DFT results

Formula & Space group & Case & Theory & Remark & Result \\
\hline
cubic PdAl & P213 & point defect Ru_Pd, 1 in 16 & WC & doubtful: it includes the strain energy of another functional's geometry & ΔE_sub 1.05 eV \\
monoclinic Hf2S2SeTe & Pm & point defect In_Hf (next to 2 S, 2 Se and 2 Te), 1 in 8 & SevenNet-l3i5+D3(BJ) (machine-learned potential) & - & ΔE_sub 2.88 eV \\
monoclinic GaAl3P2Sb2 & Cm & - & DFT-PBEsol & - & K_0 66 GPa \\
Ta4Rh & I4/m & (110) surface, 10.1 Å film & r²SCAN+D3(BJ)-ATM & - & work function Φ 4.04 eV \\
monoclinic La2AuP2O & C2/m & - & DFT-r2SCAN & - & smallest interatomic separation 2.216 Å \\
orthorhombic La2CoPt3Ge4 & C222 & point defect Pd_Pt (4-fold site), 1 in 9 & DFT-r2SCAN & - & electronic density of states near the Fermi level (within about 0.4 eV) 0.481 states/eV per atom; spin polarization near the Fermi level -5.18 %; total magnetic moment per cell 4.244 Bohr magnetons; largest atomic spin magnetic moment 1.540 Bohr magnetons \\
(100)-oriented monoclinic Ba2CdB2O6 surface & C2/m & 4.2 Å film & r²SCAN+D3(BJ)+SOC & - & electron affinity (EA) 1.31 eV \\
rhombohedral HfTa2Nb2 & R-3m & point defect V_Nb⁰, 35-atom cell, from the pure elements & PET-OMat-S (machine-learned potential) & - & defect formation energy 1.67 eV \\